Ba₃Ta₄O₁₂(110) surface in Im-3m, no. 229, a half layer of Ba₂Ta₂O₂ termination above 4 O / DFT-r2SCAN / outward relaxation of surface Ta atoms relative to the slab center -0.48 Å / outward relaxation of surface Ba atoms relative to the slab center 0.15 Å / outward relaxation of surface O atoms relative to the slab center 0.85 Å